First-principles data

Crystal & System & Theory & Remark & IR intensity per cell with the field normal to the surface [km/mol] \\
\hline
bare α-quartz SiO$_{2}$(0001), closed by siloxane bridges & band of the symmetric N-C stretch of CH3 bonded to N (mixed with the rock of CH3 bonded to N; Si-N stretch of N bonded to two C and Si; one mode per cell) at the reacting site after the step SiMe3(NMe2) → SiMe3* + NMe2*, 1.4 nm² cell & r2SCAN+rVV10 & not checked against measurements; the product may have lower forms & 43 \\
otherwise hydrogen-terminated Si(110) surface & band of the antisymmetric C-H stretch of CH3 bonded to Ga (4 modes per cell) at the reacting site after the step Ga(CH3)3(g) → Ga(CH3)2* + CH3* (at two bonded surface atoms (bare Si and bare Si)), 1.3 nm² cell & rev-vdW-DF2 & not checked against measurements; the product may have lower forms & 9.3 \\
bare Mo(110) surface & band of the antisymmetric deformation of CH3 bonded to three Mo (the higher in wavenumber of 2 such; one mode per cell) at the reacting site after the step Pt(MeCp)Me3 → Pt(MeCp)Me2* + Me*, 1.1 nm² cell & r2SCAN+rVV10 & not checked against measurements; other bonds also changed, which the equation doesn't show; the product may have lower forms & 0.0 \\
β-Si3N4(0001) with 6.0 NH2 and 6.0 NH per nm² & band of the Si-N stretch of NH2 bonded to Si (the higher in wavenumber of 2 such; 2 modes per cell) at the reacting site after the step N-H* + Hf(NMe2)4 → N-Hf(NMe2)3* + HNMe2, 1.5 nm² cell & r2SCAN+rVV10 & not checked against measurements; the product may have lower forms & 19 \\
bare Ge(100), with buckled dimers (p(2×2)) & band of the Ge-O stretch of O bonded to Ge and Mo (one mode per cell) at the reacting site before the step MoO2Cl* → MoO2* + Cl* (earlier: MoO2Cl2 dissociates at its bond to Cl), 1.3 nm² cell & rev-vdW-DF2 & not checked against measurements & 4.5 \\
hydroxylated m-ZrO$_{2}$($\bar{1}$11) with 4.5 bridging OH/nm² & band of the bend of OH bonded to Hf and two Zr (the higher in wavenumber of 2 such; one mode per cell) at the reacting site after the step O-HfCl3* + H2O → O-HfCl2(OH)* + HCl (earlier: HfCl4 binds at O-H and loses Cl as HCl), 1.3 nm² cell & DFT (PBEsol) & not checked against measurements; the product may have lower forms & 48 \\
bare Ru(0001) & band of the skeletal bend at C bonded to O and W (mixed with the skeletal bend at W bonded to four C and four Ru; the lower in wavenumber of 2 such; 2 modes per cell) at the reacting site after the step W(CO)5* → W(CO)4* + CO* (earlier: W(CO)6 dissociates at its bond to CO), 1.0 nm² cell & r2SCAN+rVV10 & not checked against measurements; the product may have lower forms & 0.0 \\
bare monoclinic HfO2(-111) & band of the antisymmetric C-H stretch of CH3 bonded to N (the highest in wavenumber of 3 such; 2 modes per cell) at the reacting site after the step SiMe2(NMe2)2 → SiMe2(NMe2)* + NMe2*, 1.3 nm² cell & rev-vdW-DF2 & not checked against measurements; the product may have lower forms & 3.0 \\
bare Co(0001) & band of the Co-O stretch of O bonded to three Co and Mo (mixed with the Mo-O stretch of O bonded to three Co and Mo; one mode per cell) at the reacting site after the step MoOCl4 → MoOCl3* + Cl*, 0.8 nm² cell & DFT (PBEsol) & not checked against measurements; the product may have lower forms & 0.9 \\
a-InGaZnO$_{4}$ (6.9 OH/nm²) & band of the Ga-O stretch of O bonded to Ga and Si (mixed with the Si-O stretch of O bonded to Ga and Si; 2 modes per cell) at the reacting site after the step O-H* + O-SiH3* → (O)2SiH2* + H2 (earlier: SiH3(NiPr2) binds at O-H and loses NiPr2 as HNiPr2), 1.2 nm² cell & DFT (PBEsol) & not checked against measurements; one small patch, and a learned potential made the glass; the product may have lower forms & 16 \\